First-principles data

AgPS$_4$ (P$\bar{1}$); rev-vdW-DF2; interchain binding energy 101 meV/Å; energy of the isolated chain relative to the most stable bulk phase 171 meV/Å